We ran DFT-r2SCAN on BaMgAuAl2 [Imm2] and found that its shear modulus G is 29.9 GPa, its Young's modulus is 76.2 GPa, its Poisson's ratio (μ) is 0.27, its density is 5.62 g cm⁻³, its bulk modulus of elasticity is 56.0 GPa and its elastic anisotropy (universal index) is 0.33.
When monoclinic La2AcPuO8 (lanthanum actinium plutonium oxide) [P2/m] is calculated with r²SCAN shifted to the HSE06 gap, the calculated blueshift of the absorption onset from the bandgap is 0.32 eV, the direct optical absorption onset E_onset at 10 μm⁻¹ is 2.78 eV, the α at 589 nm (direct transitions only) is 0.043 per μm and the maximum theoretical PV efficiency for a 0.5-micrometer-thick absorber (direct absorption only) is 14.1 %.
When trigonal RhYTeO6 [P-31c] is calculated with DFT-r2SCAN, the compression modulus is 164 GPa.
When tetragonal TaPdZn2 intermetallic [P4/mmm] is calculated with DFT-r2SCAN, the nearest-neighbour bond length d(Pd–Zn) is 2.62 Å and the nearest-neighbour bond length d(Ta–Zn) is 2.80 Å.
We ran DFT-r2SCAN on tetragonal SrRh2GaSi (strontium rhodium gallium silicide) [P4/nmm] and found that its nearest-neighbour bond length d(Rh–Si) is 2.42 Å, its nearest-neighbour bond length d(Rh–Ga) is 2.55 Å and its nearest-neighbour bond length d(Sr–Rh) is 3.18 Å.
We ran DFT-r2SCAN on Rb2Sr2WO6 [C2/m] and found that its hole eff. mass (b direction) is 3.3 m_e, its hole eff. mass (9° from a) is 4.3 m_e and its hole effective mass at 9° from the normal to the ab plane is 12 m_e.
When orthorhombic Fr2Na3Cl5 (francium sodium chloride) [Immm] is calculated with r²SCAN+rVV10, the hole eff. mass (b direction) is 6.5 m_e and the hole mass along the a-axis is 13 m_e.
When Ba2ScNpO6 [Fm-3m] is calculated with r²SCAN+U, the E_hull is 0.0 meV atom⁻¹ and the density is 7.08 g cm⁻³.
We ran r²SCAN+rVV10 on monoclinic AlBi2Se4Br [C2/m] and found that its mean atoms-in-molecules (AIM) basin volume for Bi is 23.8 Å3, its mean atoms-in-molecules (AIM) basin volume for Al is 5.9 Å3, its mean atoms-in-molecules (AIM) basin volume for Se is 30.4 Å3 and its mean atoms-in-molecules (AIM) basin volume for Br is 33.3 Å3.
We ran DFT-r2SCAN on rhombohedral Ba6PtCuAu2 intermetallic [R3] and found that its Ba 5d partial density of states at the Fermi level per eV per Ba atom is 0.65, its Pt 5d partial density of states at the Fermi level per eV per Pt atom is 0.060, its Cu 3d partial density of states at the Fermi level per eV per Cu atom is 0.024 and its Au 5d partial density of states at the Fermi level per eV per Au atom is 0.020.
When rhombohedral K2TiW3O12 (potassium titanium tungsten oxide) [R-3m] is calculated with DFT-r2SCAN, the E_coh (SOC) is 6.02 eV atom⁻¹.
We ran r²SCAN+rVV10 shifted to the HSE06 gap on orthorhombic CsBeAuS2 (cesium beryllium gold sulfide) [Cmme] and found that its refractive index extrapolated to infinite wavelength is 2.38, its high-frequency dielectric constant is 5.68, its n at 589 nm is 2.83, its long-wavelength birefringence is 0.460, its Δn at 589 nm is 1.327 and its direct optical absorption onset E_onset at 1 μm⁻¹ is 2.03 eV.